Computed values

DD-RSH-CAM gives K on Al's site in YAG (Y3Al5O12) in Ia-3d (on the 16a site with 6 O neighbours at a mean 1.92 Å) (remark: this charge state isn't settled) a nearest-neighbour K–O distance, charge state +4 of 2.34 Å and a distance of the K atom from the lattice site, charge +4 of 1.00 Å.
r2SCAN gives K on Mg's site in MgAl2O4 spinel in Fd-3m a nearest-neighbour K–O distance, charge state 0 of 2.13 Å, a distance of the K atom from the lattice site, charge 0 of 0.16 Å, a nearest-neighbour K–O distance, charge state -1 of 2.19 Å and a distance of the K atom from the lattice site, charge -1 of 0.01 Å.